[PBEsol] SiO₂(101) (α-cristobalite, 4.9 single silanols/nm²), band of the O-H stretch of hydrogen-bonded OH bonded to Si (the lower in wavenumber of 2 such; one mode per cell) at the reacting site after the step Mg-O-H* + Hf(NMe2)4 → Mg-O-Hf(NMe2)3* + HNMe2 (earlier: MgCp2 binds at O-H and loses Cp as CpH, then H2O replaces the grafted group's Cp with OH, releasing CpH), A_cell = 1.6 nm² (remark: not checked against measurements; the product may have lower forms): infrared intensity (per cell, field normal to the surface) = 1300 km/mol
[PBEsol] β-Si₃N₄(0001) with 6.0 NH₂/nm² and 6.0 NH/nm², band of the symmetric N-H stretch of weakly hydrogen-bonded NH2 bonded to Hf and Si (one mode per cell) at the reacting site after the step N-H* + HfBr4 → N-HfBr3* + HBr, A_cell = 1.5 nm² (remark: not checked against measurements; the product may have lower forms): infrared intensity (per cell, field normal to the surface) = 1.7 km/mol